Fe2GeSi (P4/mmm), Al_Si, 1-in-8 replacement
functional: TM
remark: doubtful: it includes the strain energy of another functional's geometry
substitutional energy: -0.01 eV

La2RhPt3Si4 (C222), Sc_La, 1-in-6 replacement
functional: DFT-PBEsol
substitutional energy: 0.84 eV

LaScGa6 (P4/mmm), Ge substituting for Ga (next to 8 Ga, 2 La and 2 Sc), 1 in 24
functional: DFT (LDA)
remark: doubtful: it includes the strain energy of another functional's geometry
substitutional energy: 0.06 eV

BaScAs (P4/nmm), Pb substituting for As, 1 in 8
functional: TM
substitutional energy: 2.03 eV

CsAgO (I4/mmm), Ni_Ag, 1-in-12 replacement
functional: DFT-r2SCAN
substitutional energy: -0.42 eV

hexagonal barium titanate, S_O (site 1 of 2), 1-in-18 replacement
functional: SevenNet-l3i5 (machine-learned potential)
substitutional energy: 3.28 eV

Ca2MgPd3As4 (P-4m2), Au_Pd (4-fold site), 1-in-12 replacement
functional: optB88-vdW
remark: doubtful: it includes the strain energy of another functional's geometry
substitutional energy: 0.36 eV

Ga4AlSb5 (F222), Se substituting for Sb (site 3 of 3), 1 in 15
functional: DFT-r2SCAN
remark: doubtful
substitutional energy: -0.67 eV

AgCu2I4 (I-4), Br_I, 1-in-20 replacement
functional: DFT (LDA)
remark: doubtful: it includes the strain energy of another functional's geometry
substitutional energy: -0.12 eV

L10 AuCu (P4/mmm), Co substituting for Cu, 1 in 16
functional: mBEEF
remark: doubtful: it includes the strain energy of another functional's geometry
substitutional energy: 0.23 eV

KB3S5 (P1), Ga_B (site 2 of 3), 1-in-12 replacement
functional: DFT-HSE06
remark: doubtful: it includes the strain energy of another functional's geometry
substitutional energy: -0.18 eV

BaZnPb (P6_3/mmc), Cu_Zn, 1-in-8 replacement
functional: DFT-r2SCAN
substitutional energy: 0.51 eV